LuSF (space group R-3m), (11-20) surface, 5.8 Å film
functional: HSE06
surface energy: 0.90 J/m²

cubic Mg3Gd (1 1 0) (space group Fm-3m), 5.1 Å film
functional: MACE-MPA-0 (machine-learned potential)
remark: not the ground state
surface energy: 0.72 J/m²

tetragonal Ru2Co3Al5 (1 1 0) (space group P4/mmm), 8.2 Å film
functional: PET-OMat-S (machine-learned potential)
surface energy: 2.09 J/m²

monoclinic Pb5SnTe6 (0 1 0) (space group C2/m), 20.4 Å film
functional: BEEF-vdW
remark: doubtful: it includes the strain energy of another functional's geometry
surface energy: 0.33 J/m²

orthorhombic CrRu3 (0 0 1) (space group Pmmn), 9.2 Å film
functional: r2SCAN
surface energy: 2.72 J/m²

tetragonal SrMnGe (1 0 0) (space group P4/nmm), 7.9 Å film
functional: HSE06
remark: doubtful: it includes the strain energy of another functional's geometry
surface energy: 1.21 J/m²

monoclinic Sr2Ag2ZrS5 (0 1 0) (space group C2/m), 7.7 Å film
functional: PBEsol
surface energy: 0.61 J/m²

hexagonal HfCu2 (10-11) (space group P6/mmm), 20.1 Å film
functional: MACE-MPA-0 (machine-learned potential)
surface energy: 1.46 J/m²

monoclinic Pd5Ge (1 1 0) (space group C2/m), 8.9 Å film
functional: SOGGA
remark: doubtful: it includes the strain energy of another functional's geometry
surface energy: 1.70 J/m²

orthorhombic Ti3Ir2NiInAl2 (0 1 0) (space group Amm2), 18.7 Å film
functional: HSE06
remark: doubtful: it includes the strain energy of another functional's geometry
surface energy: 2.93 J/m²

tetragonal Nb4NiP (1 0 1) (space group P4/mcc), 7.7 Å film
functional: HSE06
remark: doubtful: it includes the strain energy of another functional's geometry
surface energy: 2.46 J/m²

monoclinic Ba8Au2P (0 1 0) (space group C2/m), 9.9 Å film
functional: MACE-MPA-0 (machine-learned potential)
surface energy: 0.22 J/m²

tetragonal Hf4AlP (1 0 1) (space group P4/mcc), 6.1 Å film
functional: HSE06
remark: doubtful: it includes the strain energy of another functional's geometry
surface energy: 2.07 J/m²

Co5PdNi6 (space group Cmmm), (010) surface, 10.4 Å film
functional: PBEsol
surface energy: 2.93 J/m²

rhombohedral PbSnSSe (11-20) (space group R3m), 4.2 Å film
functional: r2SCAN+rVV10
remark: doubtful: the cells may differ in a second way, such as a distortion that only some of them made, so their differences needn't come from the stated change
surface energy: 0.28 J/m²

trigonal CaGeSeO6 (11-20) (space group P312), 9.8 Å film
functional: LDA
remark: doubtful: it includes the strain energy of another functional's geometry
surface energy: 1.33 J/m²

m-LaNbO4 (1 1 0), 9.8 Å film
functional: SevenNet-l3i5 (machine-learned potential)
remark: doubtful
surface energy: 0.79 J/m²

orthorhombic Au3Al2 (1 0 0) (space group Pnma), 6.0 Å film
functional: PET-OMat-S (machine-learned potential)
surface energy: 0.86 J/m²

trigonal LiYCu2P2 (10-10) (space group P-3m1), 10.2 Å film
functional: r2SCAN
surface energy: 1.59 J/m²

rhombohedral Sr2P (11-20) (space group R-3m), 6.7 Å film
functional: r2SCAN+rVV10
surface energy: 0.71 J/m²

tetragonal BaMgPt2Al (1 0 0) (space group I-4m2), 8.6 Å film
functional: HSE06
remark: doubtful: it includes the strain energy of another functional's geometry
surface energy: 0.91 J/m²

tetragonal LaRhPdSbAs (1 0 0) (space group P4/nmm), 4.5 Å film
functional: SevenNet-0 (machine-learned potential)
surface energy: 0.72 J/m²

rhombohedral Hf2C (11-20) (space group R-3m), 6.5 Å film
functional: MACE-MPA-0 (machine-learned potential)
surface energy: 2.32 J/m²

VAgAl2 (space group P4/mmm), (110) surface, 5.8 Å film
functional: vdW-DF-C09
remark: doubtful: it includes the strain energy of another functional's geometry
surface energy: 1.86 J/m²

tetragonal Fe3Pd5 (1 1 0) (space group P4/mmm), 5.7 Å film
functional: HSE06
remark: doubtful: it includes the strain energy of another functional's geometry
surface energy: 1.50 J/m²

trigonal CdHgS2 (11-20) (space group P3m1), 10.4 Å film
functional: LDA
remark: doubtful: it includes the strain energy of another functional's geometry
surface energy: 0.41 J/m²

tetragonal TiNb4C4 (0 0 1) (space group I4/m), 4.4 Å film
functional: MACE-MPA-0 (machine-learned potential)
surface energy: 2.07 J/m²

tetragonal Au2Cu2SnSb (1 0 0) (space group I4mm), 8.3 Å film
functional: PBEsol
surface energy: 0.91 J/m²

La6AuAg2 (space group P-3m1), (10-11) surface, 8.5 Å film
functional: MS1
remark: doubtful: it includes the strain energy of another functional's geometry
surface energy: 0.77 J/m²

monoclinic CaAg3Ga3 (0 1 0) (space group P21/m), 4.4 Å film
functional: HSE06
remark: doubtful: it includes the strain energy of another functional's geometry
surface energy: 0.75 J/m²

AgInSn (space group F-43m), (110) surface, 7.0 Å film
functional: PBEsol
surface energy: 0.66 J/m²

HgSn3SbP (space group P21/m), (010) surface, 6.0 Å film
functional: GAM
remark: doubtful: it includes the strain energy of another functional's geometry
surface energy: 0.03 J/m²